Simulation summary

| crystal | symmetry | functional | electron effective mass [m_e] |
|---|---|---|---|
| rhombohedral NaSr$_{2}$O$_{6}$I | No. 148 | r²SCAN+D4 | 0.60 |